PET-MAD-S 1.6 (machine-learned potential) run on CuRh2W (Pmmm, orthorhombic) finished: VRH shear modulus G = 96.20 GPa, Hill Young's modulus EH = 251.8 GPa, ν (Hill average) = 0.308, polycrystalline P-wave velocity = 5.058 km/s, transverse sound velocity vt of the polycrystalline aggregate = 2.662 km/s, ΘD (elastic) = 368.9 K
PET-OMat-S+D3(BJ) (machine-learned potential) run on MgVI4 (R-3m), +1.2% uniaxial strain along [11-20] finished: energy relative to the unstrained structure = 0.752 meV per atom, σ (uniaxial, tension positive) = 0.612 GPa
r2SCAN run on TlAsF4 (C2, monoclinic) (remark: doubtful: two programs disagree under PBEsol) finished: a-axis length = 7.920 Å, lattice constant b = 4.745 Å
PBEsol run on WC-type NbN, biaxially strained by -3% in the (10-10) plane finished: electron-phonon coupling strength λ = 0.112, electron mean free path λ (300 K) = 23.96 nm [lab value: unstrained NbN (phase not stated): electron–phonon coupling constant = 0.95 (femtosecond pump-probe reflectivity)]
vdW-DF3-opt1 run on GaRu2W (P4/mmm, tetragonal) finished: average DOS within approximately ±0.2 eV of the Fermi level = 0.612 states/eV per atom, average Fermi velocity = 4.856 10⁵ m/s
TPSSh run on BiCa4Se2I (I4/mmm, tetragonal), cell parameters taken from Ca4BiTe2I finished: computed band-gap energy = 1.93 eV
BLYP run on SnMnLi2Se4 (I-4, tetragonal), biaxially strained by -1.5% in the (001) plane finished: total magnetic moment per atom = 0.00 μB per atom
PBEsol run on Al2YSc2N5 (R-3m, rhombohedral) finished: elastic constant C13 = 97.39 GPa, elastic constant C33 = 458.6 GPa, elastic constant C44 = 128.8 GPa, ν (Hill average) = 0.240, polycrystalline P-wave velocity = 9.108 km/s, transverse sound velocity vt of the polycrystalline aggregate = 5.328 km/s
r2SCAN run on Cd4Se3O (P-43m, cubic) (remark: doubtful: the gap is so narrow that the bands may be inverted) finished: conduction-band effective mass = 0.04 m_0
PBEsol run on Y2BiO2 (I4/mmm), +2.4% biaxial strain in the (100) plane (remark: doubtful) finished: energy relative to the unstrained structure = 6.964 meV per atom
SevenNet-0 (machine-learned potential) run on Cu3Pd4 (R3, rhombohedral) finished: elastic constant C44 = 27.95 GPa, ν (Hill average) = 0.406, polycrystalline P-wave velocity = 4.370 km/s, transverse sound velocity vt of the polycrystalline aggregate = 1.736 km/s, ΘD (elastic) = 242.9 K
r2SCAN run on FeMnF6 (R-3, rhombohedral) (remark: not the ground state) finished: density = 3.590 g/cm³, mean distance to the closest neighbouring atom = 1.919 Å, a-axis length = 5.189 Å, c-axis length = 13.38 Å, average nearest-neighbor distance at the 6-coordinate Fe site = 1.916 Å
optB88-vdW run on AlGa4In2P7 (Imm2, orthorhombic) (remark: doubtful: it includes the strain energy of another functional's geometry) finished: formation enthalpy = -0.40 eV atom⁻¹
r2SCAN run on rock-salt TiN (Fm-3m, cubic), biaxially strained by +2.4% in the (111) plane finished: resistivity ρ at 300 K = 20.2 μΩ cm [lab value: unstrained TiN (face-centred cubic, Fm-3m): resistivity = 25 μΩ cm (298 K)]
PET-OMAD-S+D3(BJ) (machine-learned potential) run on Ga4HgAs4Se (R3m, rhombohedral) finished: VRH shear modulus G = 31.98 GPa, Hill Young's modulus EH = 82.68 GPa, elastic constant C11 = 113.4 GPa, elastic constant C12 = 42.19 GPa, elastic constant C13 = 38.28 GPa, elastic constant C33 = 135.3 GPa
r2SCAN+D3(BJ) run on Pt2Zr2S2Te3Se3 (Cm, monoclinic) finished: average DOS within approximately ±0.4 eV of the Fermi level = 0.195 states/eV per atom, mixing enthalpy with respect to Pm ZrPtSSe3 and Pm ZrPtSTe3 = 22.80 meV per atom